First-principles data

InGaZnO4 in P2/m, N on O's site next to a vacancy of In, Ga and Zn ordered in rows, charge 0, spin 1, on the In site with 6 O at a mean 2.19 Å and the O site with 1 Ga and 3 In at a mean 2.15 Å, about C1 symmetry | PBEsol on HSE06 geometries | net unpaired spin on all gallium atoms combined: 0.01 electrons | net unpaired spin on all indium atoms combined: 0.10 electrons | net unpaired spin on all nitrogen atoms combined: 0.79 electrons | net unpaired spin on all oxygen atoms combined: 1.03 electrons | net unpaired spin on all zinc atoms combined: 0.07 electrons